First-principles data

According to LAK on r2SCAN geometries, a Zn atom (with a share of the trapped electrons; neighbours O at 1.96, 2.01 and 2.21 Å; nearest metal Ga at 2.38 Å; 1.82 Å from the defect) at an O vacancy with one H 4.0 Å away (charge -1; as H on metal; the missing O was bonded to 2 Ga and 2 Zn; the metals nearest to the vacant site are Ga at 1.3 Å, Zn at 1.8 Å, Zn at 2.1 Å, Zn at 3.2 Å and Zn at 3.4 Å) in amorphous Ga-Zn oxide (Ga:Zn = 1:1) (remark: such values missed their lab check; a learned potential made the glass; metals trap two of the electrons) has a ⁶⁷Zn C_Q of 21.4 MHz and an EFG asymmetry parameter η of 0.73. At the r2SCAN level, a Zn atom (neighbours O at 1.91, 1.95 and 1.99 Å; H at 1.71 Å; nearest metal Zn at 2.82 Å; 1.71 Å from the defect) at an O vacancy holding two H (charge 0; as two H on metals; the missing O was bonded to 4 Zn; nearest metals Zn at 1.7 Å, Zn at 2.0 Å, Zn at 2.1 Å, Zn at 2.6 Å and In at 3.1 Å) in amorphous InZnO_x (In/Zn = 1/5) (remark: such values missed their lab check; a learned potential made the glass) shows a ⁶⁷Zn C_Q of 19.6 MHz and an EFG asymmetry parameter η of 0.60. At the r2SCAN level, a Zn atom (bonded to 4 O at 1.93 to 2.13 Å) in amorphous In-Zn oxide (In:Zn = 2:1) (defect-free, quenched sample 5) (remark: such values missed their lab check; a learned potential made the glass) shows a ⁶⁷Zn C_Q of -20.6 MHz and an EFG asymmetry parameter η of 0.37. According to r2SCAN, a Zn atom (bonded to 4 O; 3.64 Å from the defect) at interstitial H (charge +1; as a hydroxyl; nearest metals Zn at 2.3 Å, Zn at 2.5 Å, Zn at 2.5 Å, Zn at 2.6 Å and Zn at 2.7 Å) in amorphous GaZnO_x (Ga/Zn = 1/5) (remark: such values missed their lab check; a learned potential made the glass; the sign means little, as η is near 1) has a ⁶⁷Zn C_Q of -16.0 MHz and an EFG asymmetry parameter η of 0.95. At the r2SCAN level, a Zn atom (bonded to 4 O at 1.93 to 1.98 Å) in amorphous GaZnO_x (Ga/Zn = 1/2) (undefected host, quenched structure no. 3) (remark: such values missed their lab check; a learned potential made the glass) shows a ⁶⁷Zn C_Q of -15.6 MHz and an EFG asymmetry parameter η of 0.45. According to r2SCAN, a Zn atom (bonded to 4 O; 3.69 Å from the defect) at an O vacancy holding two H (charge +2; as one H on metal and a hydroxyl; the missing O was bonded to 1 In and 3 Zn; nearest metals Zn at 1.9 Å, Zn at 2.0 Å, In at 2.2 Å, Zn at 2.2 Å and Zn at 2.8 Å) in amorphous InZnO_x (In/Zn = 1/2) (remark: such values missed their lab check; a learned potential made the glass) has a ⁶⁷Zn C_Q of 10.2 MHz and an EFG asymmetry parameter η of 0.81. According to HSE06 on r2SCAN geometries, a Zn atom (bonded to 4 O at 1.95 to 2.09 Å) in amorphous InZnO_x (In/Zn = 1/3) (undefected host, quenched structure no. 6) (remark: such values missed their lab check; a learned potential made the glass) has a ⁶⁷Zn C_Q of 48.4 MHz. At the r2SCAN level, a Zn atom (bonded to 4 O; 2.66 Å from the defect) at interstitial H (charge -1; as a hydroxyl; nearest metals Zn at 2.5 Å, Zn at 2.6 Å, Zn at 2.7 Å, In at 2.9 Å and Zn at 3.2 Å) in amorphous InZnO_x (In/Zn = 1/1) (remark: such values missed their lab check; a learned potential made the glass; it may ionize in a larger cell; metals trap two of the electrons, and in HSE06 such forms are almost never as stable as charge +1; the sign means little, as η is near 1) shows a ⁶⁷Zn C_Q of 14.6 MHz and an EFG asymmetry parameter η of 0.95.